Simulation summary

compound, symmetry, case, functional, result
Fe1 Pt1 Se1, "P-3m1, trigonal", on the lattice of FeNiSe, r2SCAN+D3(BJ), avg. NN distance rNN 2.462 angstrom; mean distance d_avg of the 10 nearest atoms from the Pt site 2.634 angstrom
Ba2 La1 O6 Ta1, "P2_1/c, monoclinic", +6.75% shear strain between [001] and [010], r2SCAN, avg. NN distance rNN 2.180 angstrom; minimum first-shell coordination distance d_min of Ta 1.991 angstrom; maximum first-shell Ta–neighbour separation r_max 2.025 angstrom
B6 Ca1, "Pm-3m, cubic", on the lattice of BaB6, r2SCAN, avg. NN distance rNN 1.941 angstrom; mean distance d_avg of the 24 nearest atoms from the Ca site 3.141 angstrom
BaZn2As2, P-3m1, "+2% biaxial strain in the (0001) plane, other dimensions held", r2SCAN, avg. NN distance rNN 2.732 angstrom; minimum first-shell coordination distance d_min of Zn 2.584 angstrom; maximum first-shell Zn–neighbour separation r_max 2.613 angstrom
Hg1 In1 Sb1 Se1, "R3m, rhombohedral", on the lattice of CdInSbSe, PBEsol, avg. NN distance rNN 2.676 angstrom; mean distance d_avg of the 4 nearest atoms from the Hg site 2.746 angstrom
NbWMoSe6, P3m1, on the lattice of NbWMoS6, r2SCAN+rVV10, avg. NN distance rNN 2.513 angstrom; mean distance d_avg of the 3 nearest atoms from the Se site 2.514 angstrom
ordered BeSn0.5Ge0.5P0.5As1.5, "P1, triclinic", on the lattice of Be2SnPbPAs3, HSE06, avg. NN distance rNN 2.336 angstrom; mean distance d_avg of the 4 nearest atoms from the Ge site 2.475 angstrom
NiGe2, C2/m, "+3% uniaxial strain along [100], other dimensions held", r2SCAN, avg. NN distance rNN 2.461 angstrom; minimum first-shell coordination distance d_min of Ni 2.421 angstrom; maximum first-shell Ni–neighbour separation r_max 2.619 angstrom
Ba1 Cu1 P1 Se4, "I-4, tetragonal", on the lattice of BaCuPS4, r2SCAN, avg. NN distance rNN 2.374 angstrom; mean distance d_avg of the 2 nearest atoms from the Se site 2.275 angstrom
Na1 O6 Sn2 Y1, "P4/mmm, tetragonal", on the lattice of NaLaSn2O6, r2SCAN, avg. NN distance rNN 2.179 angstrom; mean distance d_avg of the 12 nearest atoms from the Y site 2.714 angstrom
Au3 Cu1 Mn2, "Cmmm, orthorhombic", +2.4% shear strain between [001] and [100], PBEsol, avg. NN distance rNN 2.703 angstrom; minimum first-shell coordination distance d_min of Cu 2.702 angstrom; maximum first-shell Cu–neighbour separation r_max 2.879 angstrom
Ca1 Co1 F6, "R-3m, rhombohedral", on the lattice of BaCoF6, r2SCAN, avg. NN distance rNN 1.983 angstrom; mean distance d_avg of the 12 nearest atoms from the Ca site 2.810 angstrom
Pt1 S3 Se1 Zr1, "Cm, monoclinic", on the lattice of ZrSnS3Se, r2SCAN+D3(BJ), avg. NN distance rNN 2.479 angstrom; mean distance d_avg of the 6 nearest atoms from the Pt site 2.476 angstrom
In3GaPAs3, P3m1, "+1.5% biaxial strain in the (0001) plane, other dimensions held", r2SCAN, avg. NN distance rNN 2.566 angstrom; minimum first-shell coordination distance d_min of P 2.574 angstrom; maximum first-shell P–neighbour separation r_max 2.594 angstrom
Cs2PbF6, Fm-3m, on the lattice of Cs2SnF6, r2SCAN, avg. NN distance rNN 2.334 angstrom; mean distance d_avg of the 6 nearest atoms from the Pb site 2.073 angstrom
NaLi2AcP2, P-3m1, "+1.6% uniaxial strain along [0001], other dimensions held", HSE06, avg. NN distance rNN 2.738 angstrom; minimum first-shell coordination distance d_min of P 2.627 angstrom; maximum first-shell P–neighbour separation r_max 3.166 angstrom